First-principles data

PET-OMAD-S (machine-learned potential) predicts that cubic Cd3MgS4 (P-43m, No. 215) has an isotropic aggregate V_P of 4.401 km s⁻¹, a v_t (polycrystal) of 2.013 km s⁻¹ and a θ_D from elastic constants of 233.7 K. r2SCAN meta-GGA gives tetragonal At2Cl2Cs2Pb (I4/mmm, No. 139) (+1% uniaxial strain along [110]) a static relative permittivity of 11.2.